Simulation summary

At the PBEsol level, orthorhombic Ba2SrZr2SnO9 [Cmmm] (remark: doubtful: the cell and its end members may not have kept one structure) shows a mixing enthalpy with respect to Cmmm Ba3Zr2SnO9 and Cmmm Sr3Zr2SnO9 of 0.977 meV atom⁻¹.